Crystal, Space group, Case, Functional, Result
Cu2CdCl4, "P-42m, #111", -, HSE06, calculated E_gap 2.47 eV
SrCu2Sb2, "C2/m, #12", -, r2SCAN, "ħω_p 2.04 eV; root-mean-square Fermi velocity 4.84 ×10⁵ m/s; electrical resistivity times electron MFP 63.8 ×10⁻¹⁶ Ω m²; ω_p,min 1.34 eV; ω_p,max 2.94 eV; ρλ product along the best axis 33.4 ×10⁻¹⁶ Ω m²"
Ba2InZrO6, "P4/mmm, #123", -, r2SCAN, ΔH_f -2.80 eV atom⁻¹
K4Ba3PaO8, "C2/m, #12", -, HSE06, max abs(m) in O atomic spheres 0.47 μ_B
La3N2Se, "P-3m1, #164", -, r2SCAN, La–N nearest-neighbor distance 2.58 Å; La–Se nearest-neighbor distance 3.07 Å
Sr2Au2In, "C2/c, #15", -, r2SCAN, elastic stiffness C44 18.7 GPa; elastic stiffness C55 22.6 GPa; elastic stiffness C66 16.8 GPa; elastic stiffness C15 -7.0 GPa; elastic stiffness C25 -0.1 GPa; elastic stiffness C35 -1.4 GPa
Ag4Au2Sn, "C2/m, #12", tin-119 Mössbauer spectra, r2SCAN, Sn Mössbauer isomer shift with respect to CaSnO3 or SnO2 1.86 mm/s; quadrupole splitting (QS) at the Sn site -0.83 mm/s; EFG V_zz (Sn) 9.97 ×10²¹ V/m²; η of the EFG at Sn 0.12
MgTaIrZn, "F-43m, #216", -, r2SCAN, r²SCAN energy gap without spin-orbit interaction 0.09 eV